Q: What does r2SCAN meta-GGA give for Ba<sub>2</sub>Cu<sub>2</sub>AsSbF<sub>2</sub> (P4mm)?
A: The formation enthalpy is -1.92 eV atom⁻¹.

Task: estimate the DFT (PBEsol) result for AgTi<sub>4</sub> (R-3m).
Answer: formation enthalpy 0.05 eV atom⁻¹

Task: estimate the DFT (PBEsol) result for Cs<sub>4</sub>Ag<sub>4</sub>Tl<sub>4</sub>BiSb<sub>3</sub> (R3m).
Answer: formation enthalpy -0.20 eV atom⁻¹

Task: estimate the HSE06 hybrid DFT result for AgZn2GaS2Se2 (Cm).
Answer: formation enthalpy -0.70 eV atom⁻¹

Task: estimate the DFT (PBEsol) result for ZrMn6GaGe5 (P-6m2).
Answer: formation enthalpy -0.36 eV atom⁻¹

Q: What does RPA@r²SCAN give for KLiMg<sub>3</sub>O<sub>4</sub> (Cm)?
A: The formation enthalpy is -2.54 eV atom⁻¹.

Q: What does MACE-MPA-0 (machine-learned potential) give for Zr<sub>3</sub>NbGa<sub>2</sub>C<sub>2</sub> (P-3m1) (P-3m1-ordered, unlike-pair fraction 17%)?
A: The formation enthalpy is -0.71 eV atom⁻¹.

Q: What does MS0 give for Hf<sub>3</sub>FeNi<sub>2</sub> (P4/mmm) (remark: doubtful: it includes the strain energy of another functional's geometry)?
A: The formation enthalpy is -0.41 eV atom⁻¹.

Q: What does r2SCAN meta-GGA give for Y<sub>2</sub>Pt<sub>4</sub>ZnPb<sub>3</sub> (P-4m2)?
A: The formation enthalpy is -0.55 eV atom⁻¹.

Q: What does WC give for TiCoNi<sub>2</sub>Ge<sub>2</sub> (P4mm) (remark: doubtful: it includes the strain energy of another functional's geometry)?
A: The formation enthalpy is -0.34 eV atom⁻¹.

Q: What does rSCAN give for Ca<sub>2</sub>AsH (P4/nmm) (remark: doubtful: it includes the strain energy of another functional's geometry)?
A: The formation enthalpy is -1.11 eV atom⁻¹.

As measured, HfO2 (P21/c) has a formation enthalpy of -1144.7 kJ/mol (monoclinic, 298 K).
Q: What does DFT (PBEsol) give for monoclinic HfO<sub>2</sub>?
A: The formation enthalpy is -3.69 eV atom⁻¹.

Task: estimate the r2SCAN meta-GGA result for SbAl3N2P2 (P3m1).
Answer: formation enthalpy -0.50 eV atom⁻¹

Q: What does r2SCAN meta-GGA give for ordered Cs<sub>0.5</sub>Na<sub>1.5</sub>S (P-4m2)?
A: The formation enthalpy is -1.11 eV atom⁻¹.

Task: estimate the r²SCAN+SOC result for HfTi<sub>2</sub>Zn<sub>2</sub>Al<sub>2</sub> (Cm) (Cm-ordered, unlike-pair fraction 50%) (remark: doubtful: it includes the strain energy of another functional's geometry).
Answer: formation enthalpy -0.35 eV atom⁻¹

Task: estimate the DFT (PBEsol) result for Fe7TlN2 (P4/mmm).
Answer: formation enthalpy -0.06 eV atom⁻¹

Task: estimate the MACE-MPA-0 (machine-learned potential) result for Sm<sub>3</sub>InO (Pm-3m).
Answer: formation enthalpy -1.49 eV atom⁻¹

Q: What does MS0 give for MgZrPd (P-62m)?
A: The formation enthalpy is -0.54 eV atom⁻¹.

Q: What does MS0 give for HfPd<sub>6</sub>Ge<sub>6</sub> (P6/mmm) (remark: doubtful: it includes the strain energy of another functional's geometry)?
A: The formation enthalpy is -0.44 eV atom⁻¹.

Q: What does PET-OMAD-S (machine-learned potential) give for AlBN2 (R3m)?
A: The formation enthalpy is -1.06 eV atom⁻¹.

Task: estimate the r²SCAN-L result for C<sub>16</sub>H<sub>11</sub>ITe (P1) (remark: doubtful: it includes the strain energy of another functional's geometry).
Answer: formation enthalpy -0.01 eV atom⁻¹

Task: estimate the SevenNet-0 (machine-learned potential) result for In3Se2 (R-3m).
Answer: formation enthalpy -0.40 eV atom⁻¹

Q: What does DFT-LDA give for BaAu<sub>2</sub>SiS<sub>3</sub>Se (P1) (P1-ordered, unlike-pair fraction 40%) (remark: doubtful: it includes the strain energy of another functional's geometry)?
A: The formation enthalpy is -0.85 eV atom⁻¹.

Q: What does r2SCAN meta-GGA give for SrLaAg2Si2 (Pmma)?
A: The formation enthalpy is -0.50 eV atom⁻¹.

Q: What does r2SCAN meta-GGA give for Fe<sub>3</sub>Ni<sub>2</sub> (P-3m1)?
A: The formation enthalpy is 0.20 eV atom⁻¹.

Task: estimate the r2SCAN meta-GGA result for MgMnCu2N (P4/mmm).
Answer: formation enthalpy 0.01 eV atom⁻¹

Task: estimate the optB88-vdW result for Zr3Ir2RhIn3 (P-62m) (remark: doubtful: it includes the strain energy of another functional's geometry).
Answer: formation enthalpy -0.63 eV atom⁻¹

Q: What does SG4 give for In<sub>3</sub>Al<sub>3</sub>As<sub>2</sub>Sb<sub>4</sub> (P3m1)?
A: The formation enthalpy is -0.05 eV atom⁻¹.

Task: estimate the MS1 result for ordered NiBr<sub>0.5</sub>Cl<sub>1.5</sub> (P1) (P1-ordered, unlike-pair fraction 36%) (remark: doubtful: it includes the strain energy of another functional's geometry).
Answer: formation enthalpy -0.49 eV atom⁻¹

Q: What does r²SCAN+D3(BJ) give for TaMoS<sub>2</sub>Te<sub>2</sub> (P3m1)?
A: The formation enthalpy is -0.63 eV atom⁻¹.

Q: What does DFT (PBEsol) give for Ge<sub>2</sub>SiC (R3m)?
A: The formation enthalpy is 0.43 eV atom⁻¹.

Task: estimate the r²SCAN-L result for Ca2Mg3Cu2 (C2/m) (remark: doubtful: it includes the strain energy of another functional's geometry).
Answer: formation enthalpy -0.13 eV atom⁻¹